Relaxed structures from a DFT study of an N dangling bond (backed by two Si and one Ga) near the interface of Si3N4 on the polar faces of GaN

They can include metastable forms and reference structures, such as a clean host or a free molecule. Learned potentials proposed many of the starting structures, and made any amorphous part.

A periodic cell (Ga75H20N146Si50, charge +1), relaxed in r2SCAN:
291
Lattice="11.4786 0 0 -0.4415 11.4701 0 -0.2932 -0.2245 23.9293" pbc="T T T"
H 7.258 10.311 0.026
N 10.161 1.224 0.451
N 0.034 6.628 0.544
N 9.182 4.399 0.686
N 6.995 1.966 0.802
N 3.841 2.709 0.841
N 0.762 3.562 0.843
N 6.131 4.978 0.76
N 2.172 8.858 0.839
N 10.545 9.637 0.789
N 4.306 11.089 0.784
N 1.691 0.431 0.85
N 3.06 5.776 0.866
N 8.307 7.358 0.928
N 5.268 8.08 0.898
N 7.422 10.405 1.017
Ga 8.74 2.498 1.256
Ga 10.138 7.842 1.348
Ga 9.237 10.971 1.325
Ga 0.406 1.675 1.367
Ga 5.694 3.171 1.413
Ga 10.951 4.875 1.418
Ga 4.755 6.264 1.413
Ga 1.787 7.031 1.366
Ga 0.847 10.183 1.397
Ga 6.532 0.274 1.452
Ga 3.377 0.899 1.465
Ga 2.587 4.085 1.465
Ga 7.847 5.563 1.455
Ga 3.922 9.339 1.501
Ga 7.002 8.617 1.563
N 0.366 1.747 3.346
N 8.804 2.512 3.274
N 10.975 4.842 3.339
N 10.114 7.857 3.312
N 9.228 10.945 3.304
N 6.54 0.206 3.408
N 3.484 0.955 3.415
N 5.66 3.269 3.375
N 2.58 4.01 3.411
N 7.881 5.56 3.378
N 4.822 6.33 3.387
N 1.703 7.101 3.355
N 3.919 9.375 3.422
N 0.825 10.132 3.374
N 7.008 8.623 3.469
Ga 1.694 0.459 3.998
Ga 10.1 1.245 3.993
Ga 7.021 2.006 3.961
Ga 3.909 2.741 4.034
Ga 0.811 3.519 3.994
Ga 9.218 4.279 3.978
Ga 6.109 5.043 4.017
Ga 3.033 5.817 3.981
Ga -0.043 6.614 4.013
Ga 8.359 7.347 4.015
Ga 2.134 8.872 4.029
Ga 10.539 9.656 3.978
Ga 7.464 10.437 4.01
Ga 5.237 8.095 4.066
Ga 4.354 11.167 4.066
N 7.02 2.005 5.938
N 9.227 4.296 5.932
N 10.542 9.665 5.94
N 1.709 0.473 5.979
N 10.107 1.237 5.959
N 3.913 2.753 5.993
N 0.822 3.527 5.953
N 6.125 5.054 5.961
N 3.034 5.822 5.951
N -0.052 6.604 5.962
N 8.354 7.367 5.959
N 5.237 8.119 6.006
N 2.15 8.895 5.984
N 7.465 10.434 5.966
N 4.36 11.178 6.017
Ga 6.577 0.228 6.606
Ga 3.468 0.977 6.642
Ga 0.393 1.749 6.616
Ga 8.781 2.513 6.578
Ga 5.687 3.267 6.584
Ga 2.588 4.042 6.594
Ga 10.995 4.81 6.579
Ga 7.896 5.577 6.555
Ga 4.795 6.321 6.599
Ga 1.726 7.105 6.593
Ga 10.115 7.896 6.6
Ga 7.017 8.647 6.584
Ga 3.91 9.396 6.633
Ga 0.82 10.164 6.622
Ga 9.228 10.926 6.613
N 8.785 2.527 8.533
N 5.683 3.273 8.541
N 11.017 4.819 8.532
N 7.893 5.6 8.494
N 1.737 7.12 8.54
N 7.011 8.662 8.534
N 6.573 0.23 8.581
N 3.482 0.977 8.631
N 0.409 1.748 8.593
N 2.593 4.042 8.561
N 4.801 6.321 8.552
N 10.125 7.929 8.552
N 3.916 9.402 8.592
N 0.83 10.166 8.6
N 9.227 10.926 8.575
Ga 9.227 4.34 9.101
Ga 6.146 5.054 9.149
Ga -0.037 6.629 9.133
Ga 8.351 7.386 9.119
Ga 5.254 8.11 9.149
Ga 10.104 1.241 9.189
Ga 7.017 2.025 9.168
Ga 3.921 2.79 9.2
Ga 0.844 3.538 9.229
Ga 3.026 5.827 9.193
Ga 2.151 8.886 9.232
Ga 7.463 10.43 9.213
Ga 4.381 11.166 9.224
Ga 1.71 0.457 9.263
Ga 10.557 9.701 9.295
N 9.223 4.399 11.02
N 8.358 7.422 11.038
N 10.086 1.252 11.119
N 7.026 2.054 11.134
N 6.154 5.032 11.103
N 3.018 5.824 11.142
N -0.038 6.667 11.055
N 5.259 8.083 11.09
N 3.92 2.791 11.184
N 0.839 3.548 11.23
N 2.177 8.868 11.195
N 7.433 10.445 11.19
N 1.736 0.439 11.276
N 10.576 9.765 11.323
N 4.389 11.145 11.271
Ga 8.826 2.618 11.632
Ga 10.978 4.901 11.644
Ga 3.5 0.997 11.685
Ga 7.892 5.662 11.703
Ga 4.807 6.288 11.691
Ga 10.111 7.924 11.736
Ga 7.014 8.628 11.705
Ga 6.607 0.307 11.787
Ga 0.351 1.737 11.84
Ga 5.697 3.282 11.787
Ga 1.69 7.076 11.815
Ga 3.951 9.296 11.786
Ga 2.596 4.085 11.91
Ga 0.931 10.107 12.031
Ga 9.158 11.013 11.951
H 0.225 1.514 13.373
H 3.798 1.171 13.525
N 8.998 2.974 13.478
N 10.805 5.202 13.58
N 8.085 5.796 13.622
N 4.984 6.153 13.592
N 10.015 7.818 13.631
N 6.992 8.323 13.605
N 1.415 7.12 13.738
N 8.959 0.004 13.762
N 6.295 0.597 13.797
N 2.943 4.261 13.79
N 4.072 8.72 13.776
N 5.49 3.202 13.853
H -0.015 4.523 13.992
N 1.574 9.812 13.973
Si 9.152 4.58 14.062
Si 8.419 7.436 14.15
H 6.465 3.293 14.152
Si 5.503 7.635 14.203
H 4.215 9.626 14.243
Si 4.542 4.702 14.332
Si -0.208 6.828 14.266
H 0.436 2.607 14.434
Si 8.915 1.612 14.471
Si 2.378 8.325 14.494
Si 4.911 1.488 14.575
Si 7.075 11.077 14.634
N 7.202 1.315 15.023
N 0.542 3.341 15.14
Si 2.163 3.857 15.234
Si 0.853 10.559 15.263
N 1.44 0.779 15.502
N 3.472 2.559 15.732
N 9.189 4.311 15.723
N 10.65 10.545 15.711
N 10.018 1.782 15.829
N 4.519 0.316 15.927
N 5.692 7.608 15.912
N 8.475 7.847 15.86
N 6.537 10.127 15.898
N -0.383 6.761 16.013
Si 10.573 3.401 16.144
N 4.666 4.776 16.065
Si -0.216 0.716 16.244
N 2.794 8.004 16.176
Si 2.908 1.066 16.349
H 9.061 5.104 16.339
N 1.938 5.182 16.382
Si 7.037 8.543 16.452
Si 9.816 7.567 16.902
Si 4.366 7.871 16.91
N 1.32 10.04 16.918
Si 5.225 10.805 16.912
H 6.401 1.974 17.03
Si 4.546 3.284 16.959
Si 0.479 5.692 17.145
Si 3.428 5.341 17.194
Si -0.345 10.164 17.326
N 11.046 4.146 17.591
Si 2.51 9.129 17.619
N 4.253 9.507 17.556
N 5.688 2.29 17.684
H 6.809 6.021 17.826
N 2.47 1.357 17.946
N -0.184 0.292 17.994
N 10.333 8.874 17.965
N 6.837 0.075 18.143
N 3.474 3.916 18.134
N 9.396 6.405 18.08
N 4.051 6.636 18.098
N 7.086 8.735 18.152
H 1.775 0.704 18.291
N 0.607 6.688 18.58
H 8.673 2.113 18.765
Si 7.924 5.961 18.785
Si 7.361 10.325 18.88
Si 2.645 2.705 18.958
Si 10.045 3.846 19.041
Si 5.902 1.228 19.147
N 9.62 2.169 19.125
N 8.342 4.392 19.32
N 2.094 8.808 19.341
Si 10.34 0.65 19.429
Si 10.562 6.475 19.369
N 8.964 10.634 19.509
Si 6.495 8.09 19.724
Si 10.103 9.259 19.658
Si 4.271 6.236 19.831
N 4.965 -0.102 19.941
Si 1.6 7.222 19.938
N 1.287 3 19.984
N 3.819 2.261 20.096
N 5.417 4.857 20.146
N 10.914 4.935 20.066
N 7.494 6.825 20.241
N 6.4 2.437 20.347
N 2.561 5.811 20.264
N 9.895 7.731 20.321
N 4.886 7.884 20.268
N 6.625 9.723 20.315
Si 7.111 4.007 20.429
N 2.129 0.29 20.514
Si 1.105 4.623 20.622
N -0.038 9.86 20.606
Si 1.708 10.033 20.588
Si 3.764 0.704 20.794
Si 4.895 3.327 20.753
Si 4.771 9.702 20.808
N 10.977 0.903 21.143
Si 1.117 1.563 21.072
H -0.397 10.672 21.125
Si 8.688 7.337 21.473
H 0.167 8.199 21.51
N 0.704 7.332 21.553
N 3.132 9.853 21.676
Si 7.253 10.066 21.918
N 8.357 0.257 22.154
N 7.358 4.273 22.166
N 0.763 4.806 22.326
N 8.195 8.715 22.314
N 4.515 3.608 22.407
N 9.543 5.999 22.365
N 5.522 10.12 22.404
H 7.557 0.793 22.514
N 4.074 0.918 22.467
Si 9.796 1.235 22.511
N 1.669 2.276 22.547
N 10.116 3.01 22.524
H 5.487 6.094 22.545
Si -0.167 6.218 22.655
Si 8.965 4.372 22.837
Si 5.783 4.701 22.94
Si 4.049 10.809 22.964
Si 3.425 2.383 23.051
Si 0.374 3.33 23.052
H 1.938 8.638 23.746
H 10.192 9.402 23.697
H 7.958 7.297 23.847
H 5.014 7.917 23.807

A periodic cell (Ga75H20N146Si50, net moment 1 μB), relaxed in r2SCAN:
291
Lattice="11.4786 0 0 -0.4415 11.4701 0 -0.2932 -0.2245 23.9293" pbc="T T T"
H 7.25 10.307 0.02
N 10.16 1.232 0.447
N 0.031 6.631 0.546
N 9.182 4.404 0.685
N 1.688 0.433 0.845
N 6.994 1.967 0.799
N 3.842 2.714 0.839
N 0.762 3.567 0.841
N 6.134 4.981 0.761
N 2.168 8.858 0.833
N 10.54 9.638 0.784
N 4.305 11.091 0.779
N 3.058 5.777 0.866
N 8.305 7.359 0.925
N 5.265 8.08 0.892
N 7.418 10.406 1.01
Ga 8.739 2.5 1.252
Ga 10.135 7.842 1.347
Ga 9.233 10.974 1.317
Ga 6.53 0.275 1.447
Ga 0.404 1.679 1.362
Ga 5.694 3.173 1.408
Ga 10.949 4.877 1.419
Ga 4.754 6.263 1.411
Ga 1.784 7.03 1.364
Ga 0.843 10.184 1.389
Ga 3.375 0.902 1.455
Ga 2.585 4.086 1.465
Ga 7.847 5.564 1.457
Ga 3.918 9.34 1.493
Ga 6.999 8.617 1.557
N 0.358 1.744 3.34
N 8.798 2.508 3.27
N 10.968 4.837 3.339
N 10.107 7.851 3.31
N 9.221 10.941 3.297
N 6.534 0.2 3.402
N 3.476 0.95 3.407
N 5.655 3.264 3.37
N 2.573 4.005 3.409
N 7.876 5.554 3.378
N 4.817 6.321 3.383
N 1.694 7.093 3.352
N 3.911 9.368 3.413
N 0.817 10.127 3.364
N 7.003 8.617 3.462
Ga 1.684 0.454 3.991
Ga 10.092 1.239 3.992
Ga 7.014 2 3.959
Ga 3.903 2.736 4.03
Ga 0.804 3.513 3.996
Ga 9.211 4.272 3.981
Ga 6.104 5.035 4.018
Ga 3.026 5.811 3.981
Ga -0.051 6.607 4.015
Ga 8.353 7.34 4.016
Ga 2.124 8.865 4.023
Ga 10.531 9.651 3.976
Ga 7.457 10.431 4.007
Ga 5.231 8.087 4.059
Ga 4.346 11.161 4.059
N 7.01 1.992 5.931
N 9.216 4.281 5.932
N 3.024 5.81 5.948
N 10.528 9.653 5.935
N 1.692 0.461 5.968
N 10.094 1.227 5.955
N 3.904 2.745 5.985
N 0.811 3.516 5.952
N 6.116 5.038 5.96
N -0.065 6.59 5.962
N 8.344 7.352 5.957
N 5.228 8.102 5.995
N 2.133 8.881 5.973
N 7.455 10.42 5.958
N 4.346 11.165 6.006
Ga 6.566 0.214 6.602
Ga 3.45 0.967 6.629
Ga 0.378 1.738 6.62
Ga 8.767 2.498 6.586
Ga 5.679 3.25 6.59
Ga 2.577 4.029 6.597
Ga 10.981 4.796 6.588
Ga 7.886 5.56 6.562
Ga 4.787 6.305 6.6
Ga 1.714 7.091 6.594
Ga 10.104 7.885 6.605
Ga 7.007 8.633 6.583
Ga 3.897 9.376 6.617
Ga 0.806 10.152 6.621
Ga 9.216 10.915 6.616
N 8.764 2.505 8.536
N 5.673 3.247 8.543
N 10.997 4.799 8.538
N 7.882 5.574 8.498
N 4.791 6.294 8.548
N 1.721 7.097 8.536
N 6.999 8.639 8.526
N 6.555 0.204 8.566
N 3.454 0.967 8.601
N 0.388 1.736 8.592
N 2.58 4.025 8.559
N 10.111 7.915 8.553
N 3.896 9.366 8.562
N 0.811 10.149 8.594
N 9.212 10.914 8.572
Ga 9.209 4.31 9.126
Ga -0.053 6.611 9.139
Ga 8.338 7.363 9.124
Ga 5.241 8.087 9.144
Ga 10.084 1.227 9.207
Ga 7.003 1.99 9.191
Ga 3.907 2.768 9.2
Ga 0.831 3.522 9.24
Ga 6.136 5.027 9.16
Ga 3.016 5.81 9.198
Ga 2.133 8.867 9.227
Ga 7.448 10.408 9.216
Ga 4.345 11.14 9.182
Ga 1.689 0.443 9.259
Ga 10.536 9.692 9.309
N 9.203 4.356 11.042
N 8.346 7.387 11.036
N 10.071 1.241 11.13
N 6.146 4.992 11.112
N 3.009 5.805 11.144
N -0.054 6.646 11.055
N 5.246 8.051 11.078
N 7.006 1.985 11.152
N 3.907 2.763 11.18
N 0.831 3.535 11.235
N 2.148 8.843 11.184
N 7.418 10.41 11.175
N 4.311 11.098 11.155
N 1.705 0.423 11.264
N 10.546 9.759 11.331
Ga 3.476 0.962 11.666
Ga 8.796 2.572 11.696
Ga 10.96 4.88 11.655
Ga 7.881 5.632 11.725
Ga 4.802 6.257 11.704
Ga 10.094 7.912 11.735
Ga 7.004 8.601 11.707
Ga 6.52 0.204 11.772
Ga 5.693 3.23 11.793
Ga 1.676 7.056 11.817
Ga 3.932 9.271 11.763
Ga 0.334 1.724 11.85
Ga 2.593 4.065 11.923
Ga 0.909 10.091 12.028
Ga 9.108 11.024 11.998
H 0.239 1.522 13.387
H 3.712 1.194 13.516
N 9.004 2.968 13.533
N 6.072 0.216 13.621
N 10.811 5.208 13.584
N 8.094 5.777 13.638
N 5.008 6.101 13.599
N 10.01 7.815 13.627
N 6.987 8.263 13.584
N 1.416 7.125 13.738
N 4.072 8.682 13.747
N 8.911 0.09 13.777
N 2.964 4.254 13.791
N 5.505 3.095 13.866
H -0.002 4.536 13.999
N 1.581 9.816 13.967
Si 9.166 4.578 14.09
Si 8.414 7.426 14.148
H 6.482 3.165 14.174
Si 5.51 7.602 14.193
H 4.27 9.603 14.166
Si 4.569 4.644 14.343
Si -0.208 6.837 14.265
Si 4.991 1.287 14.419
H 0.465 2.642 14.454
Si 2.392 8.331 14.486
Si 8.983 1.642 14.601
Si 6.97 11.299 14.634
N 0.567 3.4 15.133
Si 2.183 3.891 15.254
Si 0.877 10.569 15.266
N 7.443 1.417 15.41
N 1.482 0.785 15.505
N 10.673 10.58 15.715
N 3.383 2.658 15.806
N 9.24 4.336 15.753
N 4.53 0.37 15.91
N 10.141 1.827 15.889
N 5.706 7.641 15.902
N 8.477 7.873 15.852
N 6.535 10.19 15.862
N -0.373 6.792 16.017
N 4.702 4.79 16.074
Si 10.636 3.447 16.168
N 2.815 8.027 16.17
Si -0.137 0.739 16.278
Si 2.935 1.133 16.338
H 9.096 5.126 16.367
N 1.963 5.237 16.386
Si 7.043 8.617 16.409
Si 9.812 7.589 16.895
Si 4.388 7.903 16.901
N 1.324 10.032 16.916
Si 5.242 10.835 16.891
H 6.383 2.007 17.01
Si 4.532 3.298 16.962
Si 0.509 5.741 17.15
Si 3.456 5.368 17.194
Si -0.335 10.169 17.323
N -0.384 4.193 17.614
Si 2.528 9.146 17.615
N 4.263 9.541 17.551
N 5.671 2.3 17.689
H 6.817 6.034 17.822
N -0.143 0.29 18.018
N 2.518 1.359 17.96
N 10.328 8.89 17.965
N 6.849 0.1 18.147
N 9.404 6.425 18.079
N 4.075 6.668 18.095
N 7.093 8.772 18.129
N 3.489 3.964 18.168
H 1.909 0.656 18.353
H 8.762 2.125 18.621
N 0.617 6.727 18.591
Si 7.932 5.978 18.779
Si 7.374 10.351 18.869
Si 2.653 2.733 18.954
Si 10.07 3.873 19.046
Si 5.918 1.251 19.132
N 9.649 2.191 19.117
N 8.359 4.413 19.325
N 2.112 8.832 19.347
Si 10.363 0.668 19.424
Si 10.569 6.503 19.366
N 8.975 10.658 19.511
Si 6.505 8.119 19.697
Si 10.111 9.282 19.656
Si 4.283 6.263 19.824
N 4.974 -0.074 19.943
Si 1.611 7.251 19.947
N 1.285 3.021 19.982
N 3.8 2.296 20.128
N 10.924 4.969 20.078
N 5.429 4.886 20.158
N 7.5 6.853 20.229
N 6.398 2.46 20.345
N 2.573 5.843 20.275
N 9.903 7.754 20.324
N 4.899 7.912 20.262
N 6.637 9.746 20.306
Si 7.119 4.022 20.424
N 2.14 0.307 20.523
Si 1.116 4.646 20.621
N -0.028 9.875 20.612
Si 1.718 10.051 20.591
Si 3.775 0.732 20.794
Si 4.899 3.353 20.751
Si 4.782 9.725 20.798
N 10.986 0.924 21.143
Si 1.127 1.586 21.067
H -0.385 10.688 21.129
Si 8.69 7.357 21.465
H 0.17 8.222 21.521
N 0.709 7.356 21.567
N 3.142 9.865 21.679
Si 7.26 10.083 21.908
N 8.364 0.274 22.151
N 7.366 4.285 22.165
N 0.77 4.824 22.329
N 8.2 8.732 22.316
N 4.525 3.626 22.411
N 9.543 6.017 22.366
N 5.533 10.138 22.399
H 7.564 0.808 22.512
N 4.083 0.932 22.471
Si 9.803 1.25 22.502
N 1.676 2.293 22.547
N 10.122 3.026 22.524
H 5.503 6.111 22.556
Si -0.166 6.233 22.652
Si 8.969 4.387 22.835
Si 5.792 4.714 22.938
Si 3.432 2.398 23.046
Si 0.381 3.346 23.049
Si 4.055 10.82 22.957
H 1.932 8.634 23.74
H 10.18 9.399 23.692
H 7.959 7.292 23.843
H 5.011 7.914 23.802

A periodic cell (Ga75H20N146Si50, charge +1), relaxed in HSE06:
291
Lattice="11.4786 0 0 -0.4415 11.4701 0 -0.2932 -0.2245 23.9293" pbc="T T T"
H 7.263 10.308 0.027
N 10.163 1.225 0.452
N 0.031 6.629 0.537
N 9.183 4.4 0.682
N 6.997 1.965 0.821
N 3.843 2.709 0.838
N 0.763 3.562 0.839
N 6.132 4.978 0.755
N 2.172 8.86 0.847
N 10.546 9.638 0.798
N 4.309 11.086 0.778
N 1.692 0.432 0.871
N 3.059 5.777 0.887
N 8.309 7.361 0.93
N 5.27 8.08 0.905
N 7.423 10.403 1.017
Ga 8.743 2.499 1.258
Ga 9.237 10.971 1.329
Ga 0.408 1.679 1.369
Ga 5.694 3.173 1.413
Ga 10.953 4.876 1.412
Ga 4.757 6.264 1.417
Ga 1.784 7.032 1.367
Ga 10.139 7.842 1.352
Ga 0.847 10.184 1.408
Ga 6.534 0.27 1.455
Ga 3.383 0.9 1.464
Ga 2.587 4.082 1.466
Ga 7.848 5.564 1.451
Ga 3.923 9.339 1.505
Ga 7.004 8.617 1.568
N 0.365 1.748 3.348
N 8.806 2.514 3.276
N 10.976 4.843 3.336
N 10.114 7.856 3.316
N 9.228 10.946 3.308
N 6.541 0.204 3.411
N 3.487 0.955 3.416
N 5.661 3.27 3.376
N 2.58 4.008 3.413
N 7.882 5.56 3.376
N 4.824 6.33 3.391
N 1.701 7.101 3.358
N 3.92 9.376 3.425
N 0.825 10.132 3.382
N 7.01 8.623 3.473
Ga 1.695 0.461 3.995
Ga 10.1 1.245 3.995
Ga 7.022 2.006 3.958
Ga 3.91 2.741 4.035
Ga 0.811 3.52 3.995
Ga 9.219 4.28 3.977
Ga 6.111 5.042 4.018
Ga 3.033 5.816 3.978
Ga -0.043 6.613 4.015
Ga 8.36 7.346 4.017
Ga 2.135 8.871 4.033
Ga 10.539 9.655 3.982
Ga 7.465 10.437 4.014
Ga 5.238 8.095 4.068
Ga 4.355 11.167 4.069
N 7.021 2.005 5.938
N 9.227 4.296 5.932
N 10.541 9.664 5.944
N 1.71 0.473 5.98
N 10.107 1.237 5.962
N 3.914 2.753 5.995
N 0.822 3.527 5.954
N 6.126 5.054 5.963
N 3.035 5.822 5.951
N -0.052 6.603 5.964
N 8.354 7.366 5.961
N 5.238 8.118 6.009
N 2.151 8.894 5.987
N 7.466 10.433 5.97
N 4.361 11.178 6.02
Ga 6.578 0.228 6.606
Ga 3.468 0.976 6.642
Ga 0.394 1.749 6.615
Ga 8.78 2.513 6.578
Ga 5.689 3.266 6.584
Ga 2.588 4.042 6.593
Ga 10.995 4.81 6.58
Ga 7.896 5.576 6.557
Ga 4.795 6.32 6.599
Ga 1.726 7.103 6.594
Ga 10.115 7.895 6.602
Ga 7.018 8.646 6.586
Ga 3.911 9.395 6.634
Ga 0.82 10.164 6.622
Ga 9.228 10.925 6.615
N 8.784 2.526 8.534
N 5.684 3.272 8.541
N 11.016 4.819 8.533
N 7.893 5.599 8.496
N 1.737 7.118 8.541
N 7.011 8.662 8.537
N 6.574 0.229 8.582
N 3.483 0.976 8.634
N 0.409 1.748 8.592
N 2.593 4.042 8.56
N 4.801 6.32 8.553
N 10.124 7.927 8.554
N 3.917 9.401 8.594
N 0.829 10.164 8.599
N 9.227 10.925 8.578
Ga 9.227 4.338 9.102
Ga 6.146 5.053 9.149
Ga -0.037 6.628 9.134
Ga 8.351 7.385 9.121
Ga 10.103 1.241 9.187
Ga 7.017 2.024 9.17
Ga 3.922 2.791 9.197
Ga 0.845 3.537 9.227
Ga 3.026 5.827 9.193
Ga 5.254 8.108 9.151
Ga 2.151 8.885 9.231
Ga 7.463 10.429 9.216
Ga 4.384 11.164 9.224
Ga 1.708 0.456 9.259
Ga 10.557 9.699 9.296
N 9.224 4.397 11.021
N 8.357 7.42 11.04
N 10.085 1.251 11.117
N 7.024 2.053 11.136
N 6.154 5.029 11.104
N 3.018 5.824 11.144
N -0.039 6.665 11.056
N 5.259 8.081 11.093
N 3.92 2.789 11.184
N 0.84 3.548 11.226
N 2.176 8.867 11.195
N 7.431 10.444 11.195
N 1.737 0.436 11.271
N 10.575 9.763 11.324
N 4.393 11.142 11.273
Ga 8.826 2.616 11.632
Ga 10.978 4.899 11.644
Ga 3.501 0.993 11.663
Ga 7.893 5.66 11.703
Ga 4.808 6.285 11.693
Ga 10.109 7.922 11.738
Ga 7.014 8.625 11.709
Ga 6.608 0.308 11.797
Ga 0.352 1.737 11.831
Ga 5.696 3.281 11.789
Ga 1.688 7.076 11.815
Ga 3.95 9.293 11.786
Ga 2.597 4.084 11.909
Ga 9.156 11.014 11.949
Ga 0.93 10.106 12.028
H 0.231 1.508 13.37
H 3.801 1.168 13.534
N 9.003 2.973 13.476
N 10.811 5.198 13.581
N 8.09 5.79 13.62
N 4.987 6.144 13.594
N 10.011 7.81 13.631
N 6.989 8.314 13.609
N 1.408 7.126 13.737
N 8.956 0.006 13.761
N 6.31 0.621 13.815
N 2.94 4.262 13.792
N 4.067 8.711 13.776
N 5.484 3.198 13.859
H -0.015 4.52 13.997
N 1.573 9.812 13.974
Si 9.16 4.578 14.058
H 6.456 3.288 14.163
Si 8.416 7.426 14.151
Si 5.5 7.628 14.203
H 4.213 9.612 14.245
Si 4.535 4.696 14.335
Si -0.212 6.825 14.265
H 0.446 2.6 14.447
Si 8.916 1.614 14.47
Si 2.374 8.326 14.494
Si 4.905 1.494 14.576
Si 7.078 11.082 14.638
N 7.198 1.317 15.001
N 0.549 3.338 15.146
Si 2.168 3.86 15.24
Si 0.858 10.559 15.266
N 1.443 0.778 15.505
N 3.471 2.561 15.729
N 9.197 4.31 15.718
N 10.657 10.549 15.712
N 10.025 1.783 15.823
N 4.521 0.326 15.929
N 5.69 7.608 15.912
N 8.472 7.844 15.861
N 6.535 10.13 15.896
N -0.388 6.757 16.011
Si 10.576 3.4 16.14
N 4.653 4.774 16.067
Si -0.211 0.718 16.241
N 2.794 8.006 16.176
H 9.073 5.101 16.334
Si 2.911 1.069 16.351
N 1.933 5.18 16.389
Si 7.034 8.545 16.446
Si 9.816 7.566 16.901
Si 4.367 7.874 16.909
N 1.322 10.042 16.916
Si 5.225 10.81 16.912
H 6.387 1.964 17.028
Si 4.536 3.283 16.959
Si 0.468 5.69 17.145
Si 3.421 5.342 17.197
Si -0.342 10.167 17.326
N 4.25 9.509 17.547
N 11.041 4.151 17.588
Si 2.511 9.128 17.612
N 5.675 2.283 17.68
H 6.809 6.032 17.831
N 2.463 1.363 17.943
N -0.18 0.295 17.992
N 10.333 8.874 17.959
N 6.823 0.078 18.142
N 3.474 3.918 18.139
N 9.401 6.404 18.08
N 4.048 6.639 18.096
N 7.082 8.741 18.148
H 1.752 0.721 18.274
N 0.605 6.691 18.575
Si 7.928 5.967 18.786
H 8.652 2.128 18.862
Si 7.354 10.331 18.873
Si 2.65 2.702 18.962
Si 10.046 3.854 19.035
Si 5.883 1.236 19.145
N 9.63 2.178 19.121
N 8.345 4.399 19.324
N 2.096 8.807 19.334
Si 10.344 0.655 19.427
Si 10.565 6.48 19.37
N 8.962 10.64 19.497
Si 10.1 9.264 19.647
Si 6.496 8.094 19.717
Si 4.27 6.241 19.826
N 4.968 -0.105 19.941
Si 1.597 7.223 19.927
N 1.299 3.005 19.99
N 3.836 2.247 20.085
N 10.92 4.939 20.062
N 5.415 4.862 20.155
N 7.493 6.827 20.239
N 6.403 2.448 20.336
N 2.56 5.816 20.259
N 9.89 7.738 20.317
N 4.887 7.889 20.26
N 6.626 9.725 20.31
Si 7.105 4.023 20.428
N 2.128 0.293 20.51
Si 1.109 4.631 20.619
N -0.036 9.864 20.587
Si 1.709 10.034 20.575
Si 3.764 0.693 20.796
Si 4.899 3.323 20.751
Si 4.774 9.708 20.801
N 10.981 0.903 21.144
Si 1.121 1.568 21.07
H -0.392 10.675 21.107
N 0.693 7.327 21.533
Si 8.685 7.339 21.467
H 0.151 8.188 21.48
N 3.136 9.867 21.662
Si 7.256 10.064 21.912
N 8.366 0.25 22.16
N 7.358 4.276 22.164
N 0.762 4.807 22.323
N 8.188 8.71 22.312
N 4.517 3.601 22.403
N 9.54 5.999 22.358
N 5.524 10.121 22.395
H 7.565 0.788 22.507
N 4.071 0.917 22.467
Si 9.802 1.233 22.516
N 1.67 2.277 22.547
N 10.118 3.007 22.527
H 5.476 6.088 22.542
Si -0.174 6.215 22.644
Si 8.966 4.372 22.835
Si 5.781 4.697 22.934
Si 3.424 2.381 23.049
Si 0.373 3.331 23.048
Si 4.053 10.81 22.957
H 10.195 9.404 23.709
H 5.017 7.916 23.818
H 1.935 8.644 23.757
H 7.965 7.304 23.851
